DFT results

r²SCANh run on orthorhombic Cs2TiS3 (cesium titanium sulfide) [Cmcm] finished: calculated band gap = 2.25 eV
DFT-r2SCAN run on PbCu2Mn2Fe2S7 [C2] finished: volume = 20.5 Å³ per atom
r²SCAN+U run on Sr3V2W2O12 [P4/mmm] finished: net moment = 0.04 μB per atom
HSEsol run on monoclinic BaAgSe2 (barium silver selenide) [C2/m] finished: energy of formation = -1.19 eV per atom
DFT-r2SCAN run on K3CrH5 [P4/mmm] finished: density = 1.66 g/cm³, cohesive energy = 2.09 eV/atom
DFT-PBE run on Na2H(OH) [Pmn21] finished: energy of formation = -0.84 eV per atom
DFT-r2SCAN run on UFe4P12 [Im-3] finished: shear modulus = 132 GPa, Young's modulus = 314 GPa
r²SCAN+U run on RaBaFeMoO6 [F-43m] finished: largest atomic moment = 3.53 μB, magnetisation = 0.00 T, lead of parallel spins over the best other order = -7 meV per magnetic atom
r²SCAN+rVV10 run on NaTl2Cl3 [I4/mmm] finished: net moment = 0.00 μB per atom
DFT-r2SCAN run on AcPdBi [F-43m] finished: density = 10.00 g/cm³, cohesive energy = 4.34 eV/atom, states at Fermi level = 0.002 per eV per atom
DFT-r2SCAN run on cubic BS3Sb [P213] finished: net moment = 0.00 μB per atom
DFT-PBE run on rhombohedral PbF3 (lead fluoride) [R-3] finished: volume = 22.5 Å³ per atom